DFT results

Calculations on the reaction CH4* → CH3* + H* on Si-terminated IrSi(011) (axes b < a < c) precovered with 8.9 CH3 per nm² (periodic surface cell of 1.57 square nanometres) with r2SCAN+rVV10//rev-vdW-DF2 (remark: the same calculation in rev-vdW-DF2 missed its lab check on clean surfaces' barriers; the layer rearranges into a lower form than its reference; the layer has a lower arrangement that the search missed; counts from the reactant's rearranged layer; the top may be too high, as its layer is in a higher form than the reactant's) yield a reaction barrier measured from the adsorbed reactant of 1.88 eV.

Calculations on acid hydrolysis of the Si-C bond of SiF3-CH2OH by H3O⁺ in water (cluster model of an as-deposited or plasma-treated low-k film) (3 additional explicit water molecules, 1 M etchant, associative mechanism) with ωB97M-V/SMD//B3LYP-D4 (remark: this method missed its lab check; the change with temperature is unreliable; probably too high, as the hydronium must stay beside the bond) yield a largest free energy barrier at 80 °C measured from the reactants or any preceding minimum of 181.2 kJ/mol, a base-10 logarithm of the per-bond Eyring rate in s⁻¹ at 80 °C and an etchant concentration of 1 mol L⁻¹ of -13.9, a largest free energy barrier at 160 °C measured from the reactants or any preceding minimum of 198.9 kJ/mol and a base-10 logarithm of the per-bond Eyring rate in s⁻¹ at 160 °C and an etchant concentration of 1 mol L⁻¹ of -11.0.

Calculations on the reaction O-H* + Cr(acac)3 → O-Cr(acac)2* + Hacac (first ligand exchange) on hydroxylated α-cristobalite SiO2(101) with 4.9 single silanols per nm² (1.63 nm² simulation cell) with ωB97M-V//r2SCAN+rVV10 (remark: r2SCAN+rVV10 missed its lab check on barriers; the path ends above the lowest product, and the step's own rise may be far lower; the saddle may be that of another motion) yield an Ea,overall incl. desorption (largest energy increase from any state to a later one) of 1.66 eV.

Calculations on a substitutional zirconium impurity on a host site 2.3 Å below the stepped (321) face of molybdenum with RPBE on rescaled rev-vdW-DF2 geometries (remark: the same calculation in rev-vdW-DF2 missed its lab check on pure metals; run without spin, though it may be magnetic) yield an energy to replace one molybdenum atom with zirconium using the elemental solids as reservoirs of -0.11 eV and a solute segregation energy (zero at the corresponding site 4.0 Å deep, negative where this site is more stable) of 0.04 eV.